Calculated properties

Bi2Sb6Se5STe6 (Pm) by DFT (LDA) → mixing energy relative to BiSb3Se3Te3 and BiSb3S3Te3 in the R3m structure 3.218 meV/atom